Computed values

YCoRhB2C (space group I-4m2)
functional: DFT (r2SCAN)
remark: doubtful: the average over energy may be far from the value at the Fermi level itself, and can even change the other way
density of states within about 0.4 eV of the Fermi level: 0.635 states/eV per atom